First-principles data

We ran RPBE//rev-vdW-DF2 on a C6H8 (1,3-cyclohexadiene) adlayer on Ir(111) (1.03 nm² cell, chd: 1,3-cyclohexadiene) (remark: not checked against measurements; at best metastable in rev-vdW-DF2; a forced packing, past saturation) and found that its average binding energy per adsorbate at 3.9 per nm², with negative meaning bound is 0.46 eV. We ran optB88-vdW//rev-vdW-DF2 on NH3(ads) on Rh(111) (1.01 nm² surface supercell) and found that its average binding energy per adsorbate at 1.0 per nm², with negative meaning bound is -1.13 eV, its average binding energy per adsorbate at 2.0 per nm², with negative meaning bound is -1.04 eV, its average binding energy per adsorbate at 3.0 per nm², with negative meaning bound is -0.97 eV, its average binding energy per adsorbate at 4.0 per nm², with negative meaning bound is -0.91 eV, its average binding energy per adsorbate at 5.0 per nm², with negative meaning bound is -0.78 eV and its average binding energy per adsorbate at 6.0 per nm², with negative meaning bound is -0.70 eV. We ran RPBE//rev-vdW-DF2 on Al-terminated γ-TiAl(110) bearing a CH3 adlayer (1.37 nm² surface supercell) (remark: not checked against measurements; the surface itself rearranges; at best metastable in rev-vdW-DF2) and found that its average binding energy per adsorbate at 8.8 per nm², with negative meaning bound is -1.39 eV, its average binding energy per adsorbate at 11.7 per nm², with negative meaning bound is -1.19 eV and its average binding energy per adsorbate at 14.6 per nm², with negative meaning bound is -0.71 eV. We ran RPBE//rev-vdW-DF2 on an adlayer of AlF on Mo(321) (1.11 nm² cell) (remark: not checked against measurements; lies above a mixture of thinner and denser layers in rev-vdW-DF2) and found that its average binding energy per adsorbate at 3.6 per nm², with negative meaning bound is -2.73 eV, its average binding energy per adsorbate at 7.2 per nm², with negative meaning bound is -2.67 eV, its average binding energy per adsorbate at 9.0 per nm², with negative meaning bound is -2.67 eV and its average binding energy per adsorbate at 11.7 per nm², with negative meaning bound is -2.58 eV. When a layer of surface-bound CH3 on (131)-oriented C54-TiSi2 with silicon–titanium termination (unit cell with a < b < c) (1.11 nm² surface supercell) is calculated with rev-vdW-DF2 (remark: not checked against measurements; the surface itself rearranges), the average binding energy per adsorbate at 10.0 per nm², with negative meaning bound is -1.94 eV and the average binding energy per adsorbate at 10.9 per nm², with negative meaning bound is -1.79 eV. We ran r2SCAN+rVV10//rev-vdW-DF2 on a CH3 adlayer on the Si-terminated IrSi(011) surface (axes b < a < c) (1.57 nm² surface supercell) (remark: not checked against measurements) and found that its average binding energy per adsorbate at 0.6 per nm², with negative meaning bound is -2.71 eV, its average binding energy per adsorbate at 2.5 per nm², with negative meaning bound is -2.71 eV, its average binding energy per adsorbate at 5.1 per nm², with negative meaning bound is -2.64 eV, its average binding energy per adsorbate at 6.4 per nm², with negative meaning bound is -2.47 eV, its average binding energy per adsorbate at 7.6 per nm², with negative meaning bound is -2.34 eV and its average binding energy per adsorbate at 8.9 per nm², with negative meaning bound is -2.21 eV. We ran RPBE//rev-vdW-DF2 on AlF(ads) on CoAl(110), mixed Al–Co termination (0.91 nm² surface supercell) (remark: not checked against measurements; the surface itself rearranges) and found that its average binding energy per adsorbate at 15.4 per nm², with negative meaning bound is -1.47 eV. When AlCl(ads) on Ru(0001) (1.02 nm² surface supercell) is calculated with r2SCAN+rVV10//rev-vdW-DF2 (remark: not checked against measurements), the average binding energy per adsorbate at 1.0 per nm², with negative meaning bound is -3.57 eV, the average binding energy per adsorbate at 7.9 per nm², with negative meaning bound is -3.99 eV and the average binding energy per adsorbate at 8.8 per nm², with negative meaning bound is -3.83 eV. We ran RPBE//rev-vdW-DF2 on an overlayer of CH3 on Si-terminated NiSi2(111) (1.15 nm² surface supercell) (remark: not checked against measurements; may be far too high, as forms that rebuild the surface were set aside) and found that its average binding energy per adsorbate at 10.4 per nm², with negative meaning bound is -1.35 eV. We ran RPBE//rev-vdW-DF2 on an adlayer of CH3 on N/Ti-terminated TiN(100) (1.07 nm² cell) (remark: not checked against measurements) and found that its average binding energy per adsorbate at 9.3 per nm², with negative meaning bound is -0.83 eV and its average binding energy per adsorbate at 10.2 per nm², with negative meaning bound is -0.64 eV. When an overlayer of NO on Si-terminated CoSi2(111) (1.12 nm² surface supercell) is calculated with rev-vdW-DF2 (remark: not checked against measurements; the surface itself rearranges; lies above a mixture of thinner and denser layers in rev-vdW-DF2), the average binding energy per adsorbate at 3.6 per nm², with negative meaning bound is -1.92 eV and the average binding energy per adsorbate at 5.4 per nm², with negative meaning bound is -1.91 eV. We ran optB88-vdW//rev-vdW-DF2 on Si-terminated TiSi(210) (unit cell with b < c < a) with an adsorbed layer of NO (0.97 nm² surface supercell) (remark: not checked against measurements; the surface itself rearranges; at best metastable in rev-vdW-DF2; lies above a mixture of thinner and denser layers in rev-vdW-DF2) and found that its average binding energy per adsorbate at 8.2 per nm², with negative meaning bound is -2.48 eV and its average binding energy per adsorbate at 10.3 per nm², with negative meaning bound is -2.22 eV. When AlCl(ads) on Ni(111) (0.85 nm² surface supercell) is calculated with optB88-vdW//rev-vdW-DF2 (remark: not checked against measurements), the average binding energy per adsorbate at 1.2 per nm², with negative meaning bound is -2.91 eV, the average binding energy per adsorbate at 3.5 per nm², with negative meaning bound is -2.99 eV, the average binding energy per adsorbate at 4.7 per nm², with negative meaning bound is -3.00 eV, the average binding energy per adsorbate at 5.9 per nm², with negative meaning bound is -3.02 eV, the average binding energy per adsorbate at 7.1 per nm², with negative meaning bound is -3.03 eV and the average binding energy per adsorbate at 8.3 per nm², with negative meaning bound is -2.98 eV. When an adlayer of N(CH3)3 on Al-terminated D023-ZrAl3(110) (1.47 nm² surface supercell) is calculated with r2SCAN+rVV10//rev-vdW-DF2 (remark: not checked against measurements), the average binding energy per adsorbate at 0.7 per nm², with negative meaning bound is -1.26 eV, the average binding energy per adsorbate at 1.4 per nm², with negative meaning bound is -1.19 eV, the average binding energy per adsorbate at 2.0 per nm², with negative meaning bound is -1.11 eV and the average binding energy per adsorbate at 2.7 per nm², with negative meaning bound is -1.01 eV. We ran r2SCAN+rVV10//rev-vdW-DF2 on NH3(ads) on Al3Sc(111), mixed Al–Sc termination (1.16 nm² surface supercell) (remark: not checked against measurements) and found that its average binding energy per adsorbate at 0.9 per nm², with negative meaning bound is -1.11 eV, its average binding energy per adsorbate at 3.4 per nm², with negative meaning bound is -0.96 eV, its average binding energy per adsorbate at 4.3 per nm², with negative meaning bound is -0.79 eV and its average binding energy per adsorbate at 5.2 per nm², with negative meaning bound is -0.66 eV. When the PF3* adlayer on hexagonal MoSi2(10-11) (Si termination) (1.07 nm² surface supercell) is calculated with RPBE//rev-vdW-DF2 (remark: not checked against measurements), the average binding energy per adsorbate at 0.9 per nm², with negative meaning bound is -0.39 eV, the average binding energy per adsorbate at 1.9 per nm², with negative meaning bound is -0.31 eV and the average binding energy per adsorbate at 2.8 per nm², with negative meaning bound is -0.13 eV. We ran RPBE//rev-vdW-DF2 on CH3(ads) on HfN(100), mixed Hf–N termination (1.03 nm² surface supercell) (remark: not checked against measurements) and found that its average binding energy per adsorbate at 9.7 per nm², with negative meaning bound is -1.51 eV and its average binding energy per adsorbate at 10.7 per nm², with negative meaning bound is -1.25 eV. When an adlayer of CH3 on Mo/N-terminated β-Mo2N(001) (1.08 nm² cell) is calculated with optB88-vdW//rev-vdW-DF2 (remark: not checked against measurements), the average binding energy per adsorbate at 0.9 per nm², with negative meaning bound is -2.23 eV, the average binding energy per adsorbate at 2.8 per nm², with negative meaning bound is -2.28 eV, the average binding energy per adsorbate at 4.6 per nm², with negative meaning bound is -2.26 eV, the average binding energy per adsorbate at 5.6 per nm², with negative meaning bound is -2.27 eV, the average binding energy per adsorbate at 7.4 per nm², with negative meaning bound is -2.26 eV and the average binding energy per adsorbate at 8.3 per nm², with negative meaning bound is -2.20 eV. We ran r2SCAN+rVV10//rev-vdW-DF2 on CO* on Ni-terminated δ-Ni2Si(100) (b < a < c) (1.05 nm² surface supercell) (remark: not checked against measurements) and found that its average binding energy per adsorbate at 11.5 per nm², with negative meaning bound is -1.28 eV. When the CH3* adlayer on Si-terminated ZrSi2(021) (cell axes c < a < b) (0.92 nm² surface supercell) is calculated with optB88-vdW//rev-vdW-DF2 (remark: not checked against measurements; the surface itself rearranges; at best metastable in rev-vdW-DF2; may be far too high, as forms that rebuild the surface were set aside), the average binding energy per adsorbate at 12.0 per nm², with negative meaning bound is -1.73 eV. We ran RPBE//rev-vdW-DF2 on an adlayer of cod on Al-terminated θ-CuAl2(001) (1.83 nm² cell, cod: 1,5-cyclooctadiene) (remark: not checked against measurements) and found that its average binding energy per adsorbate at 0.5 per nm², with negative meaning bound is -0.26 eV, its average binding energy per adsorbate at 1.1 per nm², with negative meaning bound is -0.25 eV, its average binding energy per adsorbate at 1.6 per nm², with negative meaning bound is -0.15 eV, its average binding energy per adsorbate at 2.2 per nm², with negative meaning bound is -0.17 eV, its average binding energy per adsorbate at 2.7 per nm², with negative meaning bound is 0.03 eV and its average binding energy per adsorbate at 3.3 per nm², with negative meaning bound is 0.38 eV. We ran RPBE//rev-vdW-DF2 on C6H6(ads) on Ti5Si3(0001), mixed Si–Ti termination (1.44 nm² surface supercell) (remark: not checked against measurements; the program warned about an electronic state) and found that its average binding energy per adsorbate at 0.7 per nm², with negative meaning bound is -0.39 eV, its average binding energy per adsorbate at 1.4 per nm², with negative meaning bound is -0.34 eV and its average binding energy per adsorbate at 2.1 per nm², with negative meaning bound is -0.25 eV. When NH3(ads) on CoSi(100), mixed Co–Si termination (1.17 nm² surface supercell) is calculated with RPBE//rev-vdW-DF2 (remark: not checked against measurements), the average binding energy per adsorbate at 0.9 per nm², with negative meaning bound is -0.78 eV, the average binding energy per adsorbate at 3.4 per nm², with negative meaning bound is -0.58 eV and the average binding energy per adsorbate at 5.1 per nm², with negative meaning bound is -0.45 eV. We ran r2SCAN+rVV10//rev-vdW-DF2 on an adlayer of iPr-dad on Al/Ni-terminated NiAl(110) (1.64 nm² cell, iPr-dad: 1,4-diisopropyl-1,4-diazabutadiene) (remark: not checked against measurements; at best metastable in rev-vdW-DF2; a forced packing, past saturation) and found that its average binding energy per adsorbate at 3.0 per nm², with negative meaning bound is -0.52 eV.